DFT results

PBEsol gives an As substitutional on Sn (As(Sn)) in orthorhombic Pt3Sn in Cmmm, #65 (1-in-8 doping, with -1.5% equibiaxial strain parallel to (110)) a density of states within about 0.4 eV of the Fermi level of 0.435 states/eV per atom.